Calculated properties

Calculations on a tetragonal CuAl2(211)/hexagonal TlInS2(0001) stack with r²SCAN+rVV10 with HSE06 band edges (remark: this method failed a lab check: a barrier's change between two metals on one substrate) yield an n-type SBH of 0.0267 eV and a p-type SBH of 0.757 eV.
Calculations on HfGe2 on InP(110) with r²SCAN with HSE06 band edges (remark: this method failed a lab check: a barrier's change between two contacts on one III–V crystal; this method failed a lab check: a barrier's change between two nitrides or other such compounds on Si or Ge) yield an n-type SBH of 0.113 eV and a p-type SBH of 1.22 eV.
With r²SCAN+rVV10 with HSE06 band edges, we obtain for a TaN(11-20) (P-6m2)/monoclinic ScAl3N4(010) [wurtzite (11-20)] stack, lattice match 2 (remark: this method failed a lab check: a barrier's change between two metals on one substrate) an n-type SBH of 2.03 eV and a p-type SBH of 3.01 eV.
With r²SCAN with hybrid band edges, we obtain for 4H-SiC with an a-Ta0.7Sc0.3O1.6N0.4 overlayer (remark: a learned potential made the glass; this method failed a lab check: barrier for electrons) an electron injection barrier of 0.0130 eV.